Q: What does DFT (PBEsol) give for Pb<sub>2</sub>Mg<sub>2</sub>Sn<sub>2</sub>Te<sub>3</sub>Se<sub>3</sub> (Pc, no. 7) ((2,2) superlattice)?
A: The mean interatomic distance between tellurium and its 6 nearest neighbouring atoms is 3.103 Å and the mean interatomic distance between selenium and its 6 nearest neighbouring atoms is 2.980 Å.

Q: What does r2SCAN meta-GGA give for In<sub>4</sub>HgSeTeS (Pm, no. 6) ((2,2) superlattice)?
A: The mean interatomic distance between tellurium and its 6 nearest neighbouring atoms is 3.143 Å and the mean interatomic distance between sulfur and its 6 nearest neighbouring atoms is 2.924 Å.

Q: What does r²SCAN+rVV10 give for SnBiTe<sub>3</sub> (P2<sub>1</sub>/m, no. 11)?
A: The mean interatomic distance between tellurium and its 6 nearest neighbouring atoms is 3.343 Å.